DFT results

According to PET-OMAD-S (machine-learned potential), HfNbCu<sub>2</sub>Si<sub>4</sub> in #99 has an elastic stiffness coefficient c<sub>44</sub> of 111.7 GPa, a VRH Poisson's ratio of 0.252, a longitudinal wave velocity of the polycrystalline aggregate of 5.917 km s⁻¹, a transverse wave speed c<sub>T</sub> in a polycrystalline solid of 3.408 km s⁻¹ and a θ<sub>D</sub> from elastic constants of 464.2 K. According to MACE-MPA-0 (machine-learned potential), Cu<sub>2</sub>GaFeTe<sub>4</sub> in #82 has an elastic stiffness coefficient c<sub>44</sub> of 27.75 GPa, a VRH Poisson's ratio of 0.319, a longitudinal wave velocity of the polycrystalline aggregate of 3.689 km s⁻¹, a transverse wave speed c<sub>T</sub> in a polycrystalline solid of 1.903 km s⁻¹ and a θ<sub>D</sub> from elastic constants of 209.7 K. According to PET-OMAD-S (machine-learned potential), Ti<sub>3</sub>Mo<sub>2</sub>Zr<sub>3</sub>C<sub>8</sub> in #156 has an elastic stiffness coefficient c<sub>44</sub> of 50.95 GPa, a VRH Poisson's ratio of 0.396, a longitudinal wave velocity of the polycrystalline aggregate of 6.388 km s⁻¹, a transverse wave speed c<sub>T</sub> in a polycrystalline solid of 2.648 km s⁻¹ and a θ<sub>D</sub> from elastic constants of 371.1 K. According to PET-OMat-S (machine-learned potential), LaYPd4Al2 in P-6m2 has an elastic stiffness coefficient c<sub>44</sub> of 28.84 GPa, a VRH Poisson's ratio of 0.335, a longitudinal wave velocity of the polycrystalline aggregate of 4.341 km s⁻¹, a transverse wave speed c<sub>T</sub> in a polycrystalline solid of 2.161 km s⁻¹ and a θ<sub>D</sub> from elastic constants of 265.7 K. According to PET-MAD-S 1.6 (machine-learned potential), BaLa<sub>2</sub>Cd in #99 has an elastic stiffness coefficient c<sub>44</sub> of 17.71 GPa, a VRH Poisson's ratio of 0.276, a longitudinal wave velocity of the polycrystalline aggregate of 2.667 km s⁻¹, a transverse wave speed c<sub>T</sub> in a polycrystalline solid of 1.484 km s⁻¹ and a θ<sub>D</sub> from elastic constants of 147.5 K. At the PET-OMAD-S (machine-learned potential) level, NbPd<sub>6</sub>Sb in #123 shows an elastic stiffness coefficient c<sub>44</sub> of 78.75 GPa, a VRH Poisson's ratio of 0.352, a longitudinal wave velocity of the polycrystalline aggregate of 4.714 km s⁻¹, a transverse wave speed c<sub>T</sub> in a polycrystalline solid of 2.252 km s⁻¹ and a θ<sub>D</sub> from elastic constants of 302.5 K. According to PBEsol, CdPdNiIn in F-43m has an elastic stiffness coefficient c<sub>44</sub> of 69.60 GPa, a ħω_p (directional average) of 7.033 eV, an orientationally averaged ρλ figure of merit of 8.118 10⁻¹⁶ Ω m² and a VRH Poisson's ratio of 0.403. At the PBEsol level, MgY2Al in Fm-3m shows an elastic stiffness coefficient c<sub>44</sub> of 61.53 GPa, a VRH Poisson's ratio of 0.234, a longitudinal wave velocity of the polycrystalline aggregate of 5.238 km s⁻¹, a transverse wave speed c<sub>T</sub> in a polycrystalline solid of 3.086 km s⁻¹ and a θ<sub>D</sub> from elastic constants of 352.4 K. At the PET-OMat-S (machine-learned potential) level, ScHfGa<sub>6</sub> in #123 shows an elastic stiffness coefficient c<sub>44</sub> of 33.31 GPa, a VRH Poisson's ratio of 0.317, a longitudinal wave velocity of the polycrystalline aggregate of 4.125 km s⁻¹, a transverse wave speed c<sub>T</sub> in a polycrystalline solid of 2.135 km s⁻¹ and a θ<sub>D</sub> from elastic constants of 274.3 K. At the PET-OMAD-S+D3(BJ) (machine-learned potential) level, Ag<sub>2</sub>CdSnTe<sub>4</sub> in #121 shows an elastic stiffness coefficient c<sub>44</sub> of 17.52 GPa, a VRH Poisson's ratio of 0.384, a longitudinal wave velocity of the polycrystalline aggregate of 3.232 km s⁻¹, a transverse wave speed c<sub>T</sub> in a polycrystalline solid of 1.404 km s⁻¹ and a θ<sub>D</sub> from elastic constants of 149.2 K. According to MACE-MPA-0 (machine-learned potential), Ti2V2Au in I4/mmm has an elastic stiffness coefficient c<sub>44</sub> of 26.78 GPa, a VRH Poisson's ratio of 0.376, a longitudinal wave velocity of the polycrystalline aggregate of 4.327 km s⁻¹, a transverse wave speed c<sub>T</sub> in a polycrystalline solid of 1.927 km s⁻¹ and a θ<sub>D</sub> from elastic constants of 259.5 K. At the HSE06 level, YAu<sub>2</sub>Tl in #225 shows an elastic stiffness coefficient c<sub>44</sub> of 34.21 GPa and a VRH Poisson's ratio of 0.390. According to SevenNet-l3i5 (machine-learned potential), Mg<sub>4</sub>NiZn<sub>3</sub> in #123 (remark: doubtful: it relaxed to a cell whose proportions differ from the given one's by over 8%) has an elastic stiffness coefficient c<sub>44</sub> of 21.58 GPa, a VRH Poisson's ratio of 0.402, a longitudinal wave velocity of the polycrystalline aggregate of 4.103 km s⁻¹, a transverse wave speed c<sub>T</sub> in a polycrystalline solid of 1.662 km s⁻¹ and a θ<sub>D</sub> from elastic constants of 217.6 K. According to PET-OMat-S (machine-learned potential), rhombohedral Ge4SSeTe2 in R3m, rhombohedral has an elastic stiffness coefficient c<sub>44</sub> of 24.18 GPa, a VRH Poisson's ratio of 0.256, a longitudinal wave velocity of the polycrystalline aggregate of 3.302 km s⁻¹, a transverse wave speed c<sub>T</sub> in a polycrystalline solid of 1.892 km s⁻¹ and a θ<sub>D</sub> from elastic constants of 212.9 K. According to PET-MAD-S 1.6 (machine-learned potential), Li5HF4 in R-3m has an elastic stiffness coefficient c<sub>44</sub> of 45.92 GPa, a VRH Poisson's ratio of 0.182, a longitudinal wave velocity of the polycrystalline aggregate of 7.517 km s⁻¹, a transverse wave speed c<sub>T</sub> in a polycrystalline solid of 4.689 km s⁻¹ and a θ<sub>D</sub> from elastic constants of 769.3 K. According to optPBE-vdW, MgPtIn in #216 has an elastic stiffness coefficient c<sub>44</sub> of 19.60 GPa, a VRH Poisson's ratio of 0.383, a longitudinal wave velocity of the polycrystalline aggregate of 3.572 km s⁻¹, a transverse wave speed c<sub>T</sub> in a polycrystalline solid of 1.556 km s⁻¹ and a θ<sub>D</sub> from elastic constants of 187.3 K. According to PET-OMat-S (machine-learned potential), AlSc<sub>2</sub>In<sub>3</sub>N<sub>6</sub> in #156 has an elastic stiffness coefficient c<sub>44</sub> of 89.13 GPa, a VRH Poisson's ratio of 0.264, a longitudinal wave velocity of the polycrystalline aggregate of 6.991 km s⁻¹, a transverse wave speed c<sub>T</sub> in a polycrystalline solid of 3.958 km s⁻¹ and a θ<sub>D</sub> from elastic constants of 576.1 K. According to PET-OMat-S (machine-learned potential), Ta2AuZn in P4/mmm has an elastic stiffness coefficient c<sub>44</sub> of 107.4 GPa, a VRH Poisson's ratio of 0.322, a longitudinal wave velocity of the polycrystalline aggregate of 4.096 km s⁻¹, a transverse wave speed c<sub>T</sub> in a polycrystalline solid of 2.101 km s⁻¹ and a θ<sub>D</sub> from elastic constants of 273.4 K. At the PBEsol level, Ag2HgSiTe4 in I-42m shows an elastic stiffness coefficient c<sub>44</sub> of 21.50 GPa, a maximum zone-centre phonon frequency ω<sub>max</sub> of the modelled cell of 340.6 cm-1, a VRH Poisson's ratio of 0.361, a longitudinal wave velocity of the polycrystalline aggregate of 3.245 km s⁻¹, a transverse wave speed c<sub>T</sub> in a polycrystalline solid of 1.513 km s⁻¹ and a θ<sub>D</sub> from elastic constants of 162.1 K. According to PBEsol, BaBi<sub>2</sub>O<sub>6</sub> in #162 has an elastic stiffness coefficient c<sub>44</sub> of 29.69 GPa, a maximum zone-centre phonon frequency ω<sub>max</sub> of the modelled cell of 553.7 cm-1, a VRH Poisson's ratio of 0.320, a longitudinal wave velocity of the polycrystalline aggregate of 4.089 km s⁻¹, a transverse wave speed c<sub>T</sub> in a polycrystalline solid of 2.105 km s⁻¹ and a θ<sub>D</sub> from elastic constants of 271.2 K. According to HSE06, EuIrGe<sub>2</sub> in #166 (remark: doubtful: differences from other cells or methods may come from unequal k-meshes, smearings or other settings) has an elastic stiffness coefficient c<sub>44</sub> of 49.33 GPa. According to PBEsol, HfNb<sub>2</sub>O<sub>7</sub> in #205 has an elastic stiffness coefficient c<sub>44</sub> of 23.56 GPa, a VRH Poisson's ratio of 0.285, a longitudinal wave velocity of the polycrystalline aggregate of 4.765 km s⁻¹, a transverse wave speed c<sub>T</sub> in a polycrystalline solid of 2.612 km s⁻¹ and a θ<sub>D</sub> from elastic constants of 322.4 K. At the PET-OMAD-S (machine-learned potential) level, Ta3MoN4 in P-6m2 shows an elastic stiffness coefficient c<sub>44</sub> of 183.0 GPa, a VRH Poisson's ratio of 0.254, a longitudinal wave velocity of the polycrystalline aggregate of 6.485 km s⁻¹, a transverse wave speed c<sub>T</sub> in a polycrystalline solid of 3.722 km s⁻¹ and a θ<sub>D</sub> from elastic constants of 563.0 K. At the BEEF-vdW level, CaLiYIn in F-43m shows an elastic stiffness coefficient c<sub>44</sub> of 35.56 GPa, a VRH Poisson's ratio of 0.221, a longitudinal wave velocity of the polycrystalline aggregate of 4.292 km s⁻¹, a transverse wave speed c<sub>T</sub> in a polycrystalline solid of 2.569 km s⁻¹ and a θ<sub>D</sub> from elastic constants of 280.7 K. At the PET-OMAD-S (machine-learned potential) level, tetragonal Al2GaInP4 in P-4m2, tetragonal shows an elastic stiffness coefficient c<sub>44</sub> of 48.65 GPa, a VRH Poisson's ratio of 0.288, a H<sub>V</sub> (empirical estimate) of 5.705 GPa, a longitudinal wave velocity of the polycrystalline aggregate of 6.025 km s⁻¹, a transverse wave speed c<sub>T</sub> in a polycrystalline solid of 3.287 km s⁻¹ and a θ<sub>D</sub> from elastic constants of 392.4 K. At the HSE06 level, W<sub>4</sub>NiGaC<sub>2</sub> in #187 shows an elastic stiffness coefficient c<sub>44</sub> of 106.4 GPa, a VRH Poisson's ratio of 0.317, a longitudinal wave velocity of the polycrystalline aggregate of 5.258 km s⁻¹, a transverse wave speed c<sub>T</sub> in a polycrystalline solid of 2.723 km s⁻¹ and a θ<sub>D</sub> from elastic constants of 388.0 K. According to MACE-MPA-0 (machine-learned potential), YRh<sub>2</sub>NiB in #123 has an elastic stiffness coefficient c<sub>44</sub> of 43.39 GPa, a VRH Poisson's ratio of 0.334, a longitudinal wave velocity of the polycrystalline aggregate of 5.321 km s⁻¹, a transverse wave speed c<sub>T</sub> in a polycrystalline solid of 2.657 km s⁻¹ and a θ<sub>D</sub> from elastic constants of 365.4 K. According to SevenNet-l3i5 (machine-learned potential), MgMo2Rh3 in P4/mmm has an elastic stiffness coefficient c<sub>44</sub> of 87.81 GPa, a VRH Poisson's ratio of 0.330, a longitudinal wave velocity of the polycrystalline aggregate of 5.156 km s⁻¹, a transverse wave speed c<sub>T</sub> in a polycrystalline solid of 2.595 km s⁻¹ and a θ<sub>D</sub> from elastic constants of 349.8 K. At the MACE-MPA-0+D3(BJ) (machine-learned potential) level, CsFeF<sub>6</sub> in #166 (remark: doubtful: it relaxed to a cell whose proportions differ from the given one's by over 8%) shows an elastic stiffness coefficient c<sub>44</sub> of 13.34 GPa, a VRH Poisson's ratio of 0.266, a longitudinal wave velocity of the polycrystalline aggregate of 3.398 km s⁻¹, a transverse wave speed c<sub>T</sub> in a polycrystalline solid of 1.920 km s⁻¹ and a θ<sub>D</sub> from elastic constants of 238.6 K. According to MACE-MPA-0 (machine-learned potential), LuScSi in #139 has an elastic stiffness coefficient c<sub>44</sub> of 44.30 GPa, a VRH Poisson's ratio of 0.232, a longitudinal wave velocity of the polycrystalline aggregate of 4.713 km s⁻¹, a transverse wave speed c<sub>T</sub> in a polycrystalline solid of 2.785 km s⁻¹ and a θ<sub>D</sub> from elastic constants of 328.3 K. At the Stillinger-Weber (force field) level, rhombohedral Hg5SSeTe3 in R3m, rhombohedral shows an elastic stiffness coefficient c<sub>44</sub> of 14.72 GPa, a VRH Poisson's ratio of 0.348, a longitudinal wave velocity of the polycrystalline aggregate of 2.924 km s⁻¹, a transverse wave speed c<sub>T</sub> in a polycrystalline solid of 1.410 km s⁻¹ and a θ<sub>D</sub> from elastic constants of 150.8 K. According to PBEsol, B<sub>2</sub>CTe in #122 has an elastic stiffness coefficient c<sub>44</sub> of 175.5 GPa, a VRH Poisson's ratio of 0.177, a longitudinal wave velocity of the polycrystalline aggregate of 7.897 km s⁻¹, a transverse wave speed c<sub>T</sub> in a polycrystalline solid of 4.945 km s⁻¹ and a θ<sub>D</sub> from elastic constants of 721.2 K.